Within r2SCAN meta-GGA, orthorhombic Ti2NbCo8Al (Fmmm) is found to have an electronic density of states near the Fermi level (within about 0.4 eV) of 0.872 states/eV per atom.
Within rMS-RPBEl, orthorhombic Y4Sb3Bi (Cmmm) is found to have an electronic density of states near the Fermi level (within about 0.4 eV) of 0.137 states/eV per atom.
Within GGA-PBEsol, rhombohedral Ta4Co7Ag (R-3m) (-2% uniaxial deformation along [1-100]) is found to have an electronic density of states near the Fermi level (within about 0.4 eV) of 1.354 states/eV per atom, a degree of spin polarisation around E_F of -2.24 %, a largest local magnetic moment (spin contribution) of 0.092 μ_B, an energy relative to the unstrained structure of 5.220 meV atom⁻¹ and a uniaxial stress σ (positive in tension) of -6.721 GPa.
Within GGA-PBEsol, Fe5Co5PtNi (Imm2) is found to have an electronic density of states near the Fermi level (within about 0.4 eV) of 0.868 states/eV per atom, a degree of spin polarisation around E_F of -58.86 % and a largest local magnetic moment (spin contribution) of 2.879 μ_B.
Within mBEEF, monoclinic La4PdPt3Si4 (C2) (+2% (001) biaxial strain) is found to have an electronic density of states near the Fermi level (within about 0.4 eV) of 0.598 states/eV per atom.
monoclinic La4Pd3Rh (Cm) (Cm ordering) was studied in HSE06 hybrid DFT, where its electronic density of states near the Fermi level (within about 0.4 eV) equals 0.572 states/eV per atom.
Within GGA-PBEsol, triclinic Ti2VTe4 (P-1) (+2.4% (001) biaxial strain, out-of-plane dimension fixed) is found to have an electronic density of states near the Fermi level (within about 0.4 eV) of 0.784 states/eV per atom, a largest local magnetic moment (spin contribution) of 1.977 μ_B, an energy relative to the unstrained structure of 11.13 meV atom⁻¹ and an avg. in-plane stress (+ = tension) of 3.059 GPa.
Within GGA-PBEsol, orthorhombic FeCdGa5 (Ama2) is found to have an electronic density of states near the Fermi level (within about 0.4 eV) of 0.410 states/eV per atom.
Within r2SCAN meta-GGA, trigonal NiAgB2Br8 (P-3m1) (remark: doubtful: the average over energy may be far from the value at the Fermi level itself, and can even change the other way) is found to have an electronic density of states near the Fermi level (within about 0.4 eV) of 0.234 states/eV per atom.
Ca2LuNi7P3 (I-4m2) was studied in BLYP, where its electronic density of states near the Fermi level (within about 0.4 eV) equals 0.484 states/eV per atom.
tetragonal Ru2Co3PtAl6 (P4/mmm) was studied in BLYP, where its electronic density of states near the Fermi level (within about 0.4 eV) equals 0.514 states/eV per atom, its degree of spin polarisation around E_F equals 3.17 % and its largest local magnetic moment (spin contribution) equals 0.299 μ_B.
orthorhombic Cr4Fe2AlGa (Pmmn) (-3% (010) biaxial strain) was studied in DFT-LDA, where its electronic density of states near the Fermi level (within about 0.4 eV) equals 0.809 states/eV per atom.